1. Tl3(HSeO4)(SeO4) [Cm]: DFT-r2SCAN density-of-states mass of conduction electrons 2.5 m_e, effective DOS N_c (T = 300 K) 9.7e+19 cm⁻³, energy separation to the next conduction band 0.30 eV, hole effective mass 2.8 m_e, valence band DOS mass 7.8 m_e, effective density of states for holes at T = 300 K 5.5e+20 cm⁻³
2. BaAg2SiSe4 [I-42m]: r2SCAN+rVV10 density-of-states mass of conduction electrons 0.19 m_e, effective DOS N_c (T = 300 K) 2.1e+18 cm⁻³, energy separation to the next conduction band 1.87 eV, hole effective mass 0.44 m_e, valence band DOS mass 0.44 m_e, effective density of states for holes at T = 300 K 7.3e+18 cm⁻³
3. C8H8O4F2 [P-1]: r2SCAN+rVV10 density-of-states mass of conduction electrons 3.2 m_e, effective DOS N_c (T = 300 K) 1.4e+20 cm⁻³, energy separation to the next conduction band 2.12 eV, hole effective mass 3.6 m_e, valence band DOS mass 6.5 m_e, effective density of states for holes at T = 300 K 4.2e+20 cm⁻³
4. KVO2Cl [P21/m]: r2SCAN+U density-of-states mass of conduction electrons 4.2 m_e, effective DOS N_c (T = 300 K) 2.2e+20 cm⁻³, gap to the next-higher conduction band in the same spin channel 0.04 eV, ΔE from CBM to opposite-spin CBM 0.69 eV, hole effective mass 5.4 m_e, valence band DOS mass 10 m_e
5. K2Na4Be2O5 [P42/mnm]: DFT-r2SCAN density-of-states mass of conduction electrons 0.45 m_e, effective DOS N_c (T = 300 K) 7.5e+18 cm⁻³, energy separation to the next conduction band 1.28 eV, hole effective mass 9.0 m_e, valence band DOS mass 21 m_e, effective density of states for holes at T = 300 K 2.4e+21 cm⁻³
6. Ba2DyWO6 [C2/m]: r2SCAN+U density-of-states mass of conduction electrons 1.8 m_e, effective DOS N_c (T = 300 K) 6e+19 cm⁻³, gap to the next-higher conduction band in the same spin channel 0.11 eV, hole effective mass 4.4 m_e, valence band DOS mass 9.5 m_e, effective density of states for holes at T = 300 K 7.3e+20 cm⁻³
7. RaCuScS3 [Cmcm]: DFT-r2SCAN density-of-states mass of conduction electrons 0.76 m_e, effective DOS N_c (T = 300 K) 1.7e+19 cm⁻³, energy separation to the next conduction band 0.32 eV, hole effective mass 0.87 m_e, valence band DOS mass 1.0 m_e, effective density of states for holes at T = 300 K 2.7e+19 cm⁻³
8. Mn2ScO5 [Pbam]: r2SCAN+U density-of-states mass of conduction electrons 5.2 m_e, effective DOS N_c (T = 300 K) 2.9e+20 cm⁻³, gap to the next-higher conduction band in the same spin channel 0.12 eV, hole effective mass 2.7 m_e, valence band DOS mass 4.4 m_e, effective density of states for holes at T = 300 K 2.3e+20 cm⁻³
9. KScHBP2O9 [P-1]: DFT-r2SCAN density-of-states mass of conduction electrons 18 m_e, effective DOS N_c (T = 300 K) 1.9e+21 cm⁻³, energy separation to the next conduction band 0.01 eV, hole effective mass 8.2 m_e, valence band DOS mass 6.4 m_e, effective density of states for holes at T = 300 K 4.1e+20 cm⁻³
10. Cs3La2ErTe6 [C2/m]: r2SCAN+rVV10 density-of-states mass of conduction electrons 1.3 m_e, effective DOS N_c (T = 300 K) 3.8e+19 cm⁻³, energy separation to the next conduction band 0.23 eV, hole effective mass 0.73 m_e, valence band DOS mass 1.3 m_e, effective density of states for holes at T = 300 K 3.9e+19 cm⁻³
11. NaTlSrF6 [P-31c]: DFT-r2SCAN density-of-states mass of conduction electrons 0.86 m_e, effective DOS N_c (T = 300 K) 2e+19 cm⁻³, energy separation to the next conduction band 0.50 eV, hole effective mass 14 m_e, valence band DOS mass 21 m_e, effective density of states for holes at T = 300 K 2.5e+21 cm⁻³
12. BaFeBP2O9 [P-1]: r2SCAN+U density-of-states mass of conduction electrons 26 m_e, effective DOS N_c (T = 300 K) 3.2e+21 cm⁻³, gap to the next-higher conduction band in the same spin channel 0.01 eV, hole effective mass 28 m_e, valence band DOS mass 15 m_e, effective density of states for holes at T = 300 K 1.4e+21 cm⁻³
13. C15H16N2O2 [P-1]: r2SCAN+rVV10 density-of-states mass of conduction electrons 15 m_e, effective DOS N_c (T = 300 K) 1.4e+21 cm⁻³, energy separation to the next conduction band 0.43 eV, hole effective mass 20 m_e, valence band DOS mass 12 m_e, effective density of states for holes at T = 300 K 1e+21 cm⁻³
14. Li3NpS4 [P2/c]: DFT-r2SCAN density-of-states mass of conduction electrons 9.0 m_e, effective DOS N_c (T = 300 K) 6.8e+20 cm⁻³, gap to the next-higher conduction band in the same spin channel 0.00 eV, hole effective mass 3.2 m_e, valence band DOS mass 4.2 m_e, effective density of states for holes at T = 300 K 2.1e+20 cm⁻³
15. C4H14Na2O9S4 [Pc]: r2SCAN+rVV10 density-of-states mass of conduction electrons 13 m_e, effective DOS N_c (T = 300 K) 1.2e+21 cm⁻³, energy separation to the next conduction band 0.00 eV, hole effective mass 20 m_e, valence band DOS mass 16 m_e, effective density of states for holes at T = 300 K 1.7e+21 cm⁻³
16. Li2BaNb2O7 [C2/m]: DFT-r2SCAN density-of-states mass of conduction electrons 1.4 m_e, effective DOS N_c (T = 300 K) 4e+19 cm⁻³, energy separation to the next conduction band 0.05 eV, hole effective mass 3.0 m_e, valence band DOS mass 4.2 m_e, effective density of states for holes at T = 300 K 2.1e+20 cm⁻³
17. CrRuP [Pnma]: DFT-r2SCAN density-of-states mass of conduction electrons 2.4 m_e, effective DOS N_c (T = 300 K) 9.4e+19 cm⁻³, gap to the next-higher conduction band in the same spin channel 0.29 eV, hole effective mass 0.91 m_e, valence band DOS mass 1.0 m_e, effective density of states for holes at T = 300 K 2.7e+19 cm⁻³
18. LaFeN2 [P3121]: DFT-r2SCAN density-of-states mass of conduction electrons 2.7 m_e, effective DOS N_c (T = 300 K) 1.1e+20 cm⁻³, gap to the next-higher conduction band in the same spin channel 0.00 eV, hole effective mass 4.4 m_e, valence band DOS mass 7.8 m_e, effective density of states for holes at T = 300 K 5.5e+20 cm⁻³
19. CsReCl4 [Ama2]: r2SCAN+rVV10 density-of-states mass of conduction electrons 10 m_e, effective DOS N_c (T = 300 K) 8.1e+20 cm⁻³, energy separation to the next conduction band 0.00 eV, valence band DOS mass 15 m_e, effective density of states for holes at T = 300 K 1.5e+21 cm⁻³, splitting of the top two valence bands 0.00 eV
20. AsPS3 [Ima2]: r2SCAN+rVV10 density-of-states mass of conduction electrons 0.85 m_e, effective DOS N_c (T = 300 K) 2e+19 cm⁻³, energy separation to the next conduction band 0.21 eV, hole effective mass 0.89 m_e, valence band DOS mass 3.2 m_e, effective density of states for holes at T = 300 K 1.5e+20 cm⁻³
21. Ba4HgI5 [Immm]: r2SCAN+rVV10 density-of-states mass of conduction electrons 3.0 m_e, effective DOS N_c (T = 300 K) 1.3e+20 cm⁻³, gap to the next-higher conduction band in the same spin channel 0.07 eV, hole effective mass 0.72 m_e, valence band DOS mass 1.1 m_e, effective density of states for holes at T = 300 K 2.7e+19 cm⁻³
22. Rb3Bi2PaO9 [P-3m1]: DFT-r2SCAN density-of-states mass of conduction electrons 0.24 m_e, effective DOS N_c (T = 300 K) 3e+18 cm⁻³, energy separation to the next conduction band 3.39 eV, hole effective mass 3.4 m_e, valence band DOS mass 8.9 m_e, effective density of states for holes at T = 300 K 6.6e+20 cm⁻³
23. PbSn3Br8 [R-3m]: r2SCAN+rVV10 density-of-states mass of conduction electrons 0.62 m_e, effective DOS N_c (T = 300 K) 1.2e+19 cm⁻³, energy separation to the next conduction band 0.85 eV, hole effective mass 1.4 m_e, valence band DOS mass 3.7 m_e, effective density of states for holes at T = 300 K 1.8e+20 cm⁻³
24. Bi2GeO5 [Pnma]: DFT-r2SCAN density-of-states mass of conduction electrons 0.76 m_e, effective DOS N_c (T = 300 K) 1.6e+19 cm⁻³, energy separation to the next conduction band 0.01 eV, hole effective mass 1.4 m_e, valence band DOS mass 3.7 m_e, effective density of states for holes at T = 300 K 1.8e+20 cm⁻³
25. BiNiNpO6 [P-31c]: r2SCAN+U density-of-states mass of conduction electrons 38 m_e, effective DOS N_c (T = 300 K) 5.8e+21 cm⁻³, gap to the next-higher conduction band in the same spin channel 0.00 eV, hole effective mass 1.7 m_e, valence band DOS mass 2.1 m_e, effective density of states for holes at T = 300 K 7.5e+19 cm⁻³
26. CsLiCe2S4 [Cmcm]: r2SCAN+rVV10 density-of-states mass of conduction electrons 1.1 m_e, effective DOS N_c (T = 300 K) 3e+19 cm⁻³, gap to the next-higher conduction band in the same spin channel 0.00 eV, valence band DOS mass 29 m_e, effective density of states for holes at T = 300 K 3.9e+21 cm⁻³, splitting between the top valence band and the next same-spin band 0.00 eV
27. Tl3PuCl6 [P21/c]: r2SCAN+rVV10 density-of-states mass of conduction electrons 17 m_e, effective DOS N_c (T = 300 K) 1.7e+21 cm⁻³, gap to the next-higher conduction band in the same spin channel 0.00 eV, ΔE from CBM to opposite-spin CBM 1.35 eV, valence band DOS mass 19 m_e, effective density of states for holes at T = 300 K 2.2e+21 cm⁻³
28. La2I3Cl3 [P-6]: r2SCAN+rVV10 density-of-states mass of conduction electrons 3.3 m_e, effective DOS N_c (T = 300 K) 1.5e+20 cm⁻³, energy separation to the next conduction band 0.10 eV, hole effective mass 2.1 m_e, valence band DOS mass 2.9 m_e, effective density of states for holes at T = 300 K 1.3e+20 cm⁻³
29. LaGdO2Cl2 [P4mm]: DFT-r2SCAN density-of-states mass of conduction electrons 15 m_e, effective DOS N_c (T = 300 K) 1.5e+21 cm⁻³, gap to the next-higher conduction band in the same spin channel 0.00 eV, hole effective mass 2.3 m_e, valence band DOS mass 8.3 m_e, effective density of states for holes at T = 300 K 6e+20 cm⁻³
30. Ba3OTe2 [Pnma]: r2SCAN+rVV10 density-of-states mass of conduction electrons 0.59 m_e, effective DOS N_c (T = 300 K) 1.1e+19 cm⁻³, energy separation to the next conduction band 0.00 eV, hole effective mass 0.91 m_e, valence band DOS mass 1.1 m_e, effective density of states for holes at T = 300 K 2.8e+19 cm⁻³
31. CsFeAsF6 [C2]: r2SCAN+U density-of-states mass of conduction electrons 1.3 m_e, effective DOS N_c (T = 300 K) 3.5e+19 cm⁻³, gap to the next-higher conduction band in the same spin channel 0.38 eV, ΔE from CBM to opposite-spin CBM 0.04 eV, valence band DOS mass 31 m_e, effective density of states for holes at T = 300 K 4.3e+21 cm⁻³
32. RaCuFeCmO5 [P4mm]: r2SCAN+U density-of-states mass of conduction electrons 2.4 m_e, effective DOS N_c (T = 300 K) 9.1e+19 cm⁻³, gap to the next-higher conduction band in the same spin channel 1.89 eV, hole effective mass 3.0 m_e, valence band DOS mass 3.5 m_e, effective density of states for holes at T = 300 K 1.7e+20 cm⁻³